| formula | symmetry | case | theory | remark | result |
|---|---|---|---|---|---|
| beta-Si3N4 | #176 | platinum interstitial defect (Pt_{i}), in the growth that favours it most | r²SCAN with HSE06 band edges | further charges may be stable | formation energy at the VBM for charge state +3 2.12 eV; formation energy at the VBM for charge state +2 2.02 eV; formation energy at the VBM for charge state +1 2.99 eV; formation energy at the VBM for charge state 0 4.88 eV; formation energy at the VBM for charge state -1 8.93 eV; formation energy at the VBM for charge state -2 12.89 eV |
| CaMgGe | Pnma | Al on Mg's site, in the growth that favours it most | r²SCAN with HSE06 band edges | further charges may be stable | formation energy at the VBM for charge state +1 0.12 eV; formation energy at the VBM for charge state 0 0.40 eV |
| Y2Si2O7 | P21/m | Cl on O's site, site 4f at 0.33 0.08 0.59, in the growth that favours it most | r²SCAN with HSE06 band edges | further charges may be stable | formation energy at the VBM for charge state +1 -1.83 eV; formation energy at the VBM for charge state 0 3.83 eV; formation energy at the VBM for charge state -1 8.97 eV |
| Sn2TiO4 | #135 | substitutional nitrogen on the oxygen site (NO), site 8h at 0.1 0.62 0, in the growth that favours it most | r²SCAN with HSE06 band edges | further charges may be stable | formation energy at the VBM for charge state 0 2.12 eV; formation energy at the VBM for charge state -1 2.42 eV |